crystal; case; method; remark; result
unsupported (111) nanosheet comprising 3 cationic layers of orthorhombic Pca21-Hf0.5Zr0.5O2; polar axis along c, alternating Hf and Zr planes, 1 OH⁻ adsorbed on the positive surface and 1 H⁺ on the negative surface per 45 Å² cell; HSE06 on r2SCAN+rVV10 geometries; "not checked against measurements; sensitive to the arrangement of H; the k-mesh can miss a band edge"; "ionisation energy (polarization's positive face) 7.28 eV; ionisation energy (polarization's negative face) 6.82 eV; electron affinity (polarization's positive face) 1.94 eV; electron affinity (polarization's negative face) 1.49 eV; calculated band gap (counting any surface states) 5.3 eV"
m-ZrO2 (-101) slab in vacuum (P21/c, 8 cation layers); O-to-N exchange at 3:2, 1× per face per 35 Å² cell; r2SCAN+rVV10; "the same calculation in HSE06 missed its lab check; the k-mesh can miss a band edge"; ionisation energy (from the bulk band edge, mean of both faces) 6.92 eV
unsupported (011) nanosheet comprising 8 cationic layers of orthorhombic Pca21-HfO2; [001] polar axis, 1×2 in-plane cell, 1 F⁻ per 74 Å² cell added to the positive side, each paired with one F replacing O on the negative side; r2SCAN+rVV10; "the same calculation in HSE06 missed its lab check; the k-mesh can miss a band edge"; "ionisation energy (from the bulk band edge, polarization's positive face) 7.28 eV; ionisation energy (from the bulk band edge, polarization's negative face) 7.67 eV"